{"compound": "In4SnBi4", "space_group": "I4/m", "method": "r2SCAN+rVV10, from the Fermi surface", "mean plasma frequency [eV]": 6.15}
{"compound": "SrLaPb6", "space_group": "P4/mmm", "method": "r2SCAN, from the Fermi surface", "mean plasma frequency [eV]": 5.76}
{"compound": "Y5Cd4Al", "space_group": "P4/mmm", "method": "r2SCAN, from the Fermi surface", "mean plasma frequency [eV]": 3.19}
{"compound": "B19 MoRh", "space_group": "Pmma", "method": "r2SCAN, from the Fermi surface", "mean plasma frequency [eV]": 6.96}
{"compound": "ScZr4N4", "space_group": "I4/m", "method": "r2SCAN, from the Fermi surface", "mean plasma frequency [eV]": 4.08}
{"compound": "Sb3SeS3", "space_group": "P-1", "method": "r2SCAN+rVV10, from the Fermi surface", "mean plasma frequency [eV]": 2.52}
{"compound": "thorium sesquiselenide", "space_group": "R-3m", "method": "r2SCAN+rVV10, from the Fermi surface", "mean plasma frequency [eV]": 2.73}
{"compound": "cubic dititanium carbide", "method": "r2SCAN, from the Fermi surface", "mean plasma frequency [eV]": 2.64}
{"compound": "ordered Mg0.5Zn0.5Ag", "space_group": "Fm-3m", "method": "r2SCAN+rVV10, from the Fermi surface", "mean plasma frequency [eV]": 8.97}
{"compound": "Ca4Se3", "space_group": "R-3m", "method": "r2SCAN, from the Fermi surface", "mean plasma frequency [eV]": 1.03}
{"compound": "D0a TiCu3", "method": "r2SCAN, from the Fermi surface", "mean plasma frequency [eV]": 3.61}
{"compound": "Sc2ZrAg", "space_group": "P4/mmm", "method": "r2SCAN, from the Fermi surface", "mean plasma frequency [eV]": 3.96}
{"compound": "Mg5SbI4", "space_group": "I4/m", "method": "r2SCAN+rVV10, from the Fermi surface", "mean plasma frequency [eV]": 4.01}
{"compound": "Ti5BSb3", "space_group": "P63/mcm", "method": "r2SCAN, from the Fermi surface", "mean plasma frequency [eV]": 2.17}
{"compound": "TaNb2VTe8", "space_group": "P-1", "method": "r2SCAN, from the Fermi surface", "mean plasma frequency [eV]": 1.22}
{"compound": "Sc5AsS4", "space_group": "Immm", "method": "r2SCAN, from the Fermi surface", "mean plasma frequency [eV]": 5.31}
{"compound": "In3Te2", "space_group": "P-3m1", "method": "r2SCAN+rVV10, from the Fermi surface", "mean plasma frequency [eV]": 3.21}
{"compound": "PrRu2Ge2", "space_group": "I4/mmm", "method": "r2SCAN+rVV10, from the Fermi surface", "mean plasma frequency [eV]": 4.52}
{"compound": "La2IrGa", "space_group": "P21/m", "method": "r2SCAN, from the Fermi surface", "mean plasma frequency [eV]": 3.20}
{"compound": "ScHf4TaGe4", "space_group": "Pm", "method": "r2SCAN, from the Fermi surface", "mean plasma frequency [eV]": 3.34}
{"compound": "Pr2W2C3", "space_group": "C2/m", "method": "r2SCAN, from the Fermi surface", "mean plasma frequency [eV]": 2.96}
{"compound": "Ta4CN3", "space_group": "Pm-3m", "method": "r2SCAN, from the Fermi surface", "mean plasma frequency [eV]": 9.66}
{"compound": "In5Bi2Te", "space_group": "I4/mcm", "method": "r2SCAN+rVV10, from the Fermi surface", "mean plasma frequency [eV]": 3.71}
{"compound": "Sr4RhPd", "space_group": "C2/c", "method": "r2SCAN, from the Fermi surface", "mean plasma frequency [eV]": 2.32}